{"compound": "Si/Ni(111) (single adatom)", "method": "RPBE", "shortest adatom–Ni bond length at the saddle point of the hop with the lowest activation energy [Å]": 2.18, "h_TS of the easiest hop (zero at the clean surface's outermost atom) [Å]": 1.66, "Bader partial charge at the lowest-barrier hop's transition state [e]": 0.48, "magnitude of the Hirshfeld atomic spin population N↑ − N↓ of the adatom at the easiest hop's saddle point [μB]": 0.10}